Calculated properties

monoclinic Y₂Sc₃GaN₆(100) surface (C2/m, monoclinic), d_slab = 13.7 Å; HSE06; electron affinity 2.05 eV
InGa3Se4, neutral Ga vacancy (site 1 of 3) in a sheet, 32-atom cell; HISS; electron affinity 6.23 eV
hexagonal Gd2O2S (P-3m1), (11-20) surface, 7.6 Å film; r2SCAN; electron affinity 1.87 eV
monoclinic Ni₄ZnO₅(100) surface (C2/m, monoclinic), d_slab = 4.3 Å; HSE06 (remark: not the ground state; doubtful); electron affinity 6.18 eV
tetragonal K₃OBr(100) surface (P4/mbm, tetragonal), d_slab = 14.5 Å; PBEsol; electron affinity 0.93 eV
monoclinic Sn₅GeSe₆(010) surface (C2/m, monoclinic), d_slab = 12.5 Å; BEEF-vdW; electron affinity 3.97 eV
orthorhombic PtSnS(100) surface (Pca2₁, orthorhombic), d_slab = 15.3 Å; HSE12; electron affinity 4.43 eV
Al2PAs (I-42d), (110) surface, 3.9 Å film; HISS; electron affinity 3.49 eV